r²SCAN-D4//ωB97X-D3(BJ) gives the product complex of the gas-phase ligand exchange MoO2F2 + Al(C2H5)3 → MoO2(C2H5)F + Al(C2H5)2F (singlet) (remark: not checked against measurements) a H − H(separated reactants) at 298 K of -208.3 kJ/mol.